r2SCAN gives interstitial Ar in Ni2Sn (P63/mmc) a lattice volume expansion due to a single argon interstitial of 60.2 Å3 and a change in total magnetization of the cell upon insertion of one Ar atom of 0.00 μ_B.